First-principles data

Crystal & Symmetry & System & Functional & Result \\
\hline
tetragonal Co2 Ge1 Ni1 & No. 123 & - & PBEsol+SOC & net magnetization 0.52 Bohr magnetons per atom \\
FrK2AgAu2P2 & C2/m & - & r2SCAN & heat of formation -0.54 eV atom⁻¹ \\
tetragonal K1 Li4 Rb3 Te4 & No. 107 & -1.5% biaxial strain in (001), no Poisson relaxation & HSE06 & calculated smallest valence-to-conduction band gap at the same k-point 3.223 eV; E$_{strain}$ 2.216 meV atom⁻¹; average in-plane stress (tensile positive) -0.763 GPa \\
ReFe2Si3 & Cmmm & - & MS-B86bl & density of electronic states g(E) within roughly 0.2 eV on either side of the Fermi level 0.455 states/eV per atom; degree of spin polarisation around E$_{F}$ -34.23 %; maximum local spin moment 1.919 Bohr magnetons \\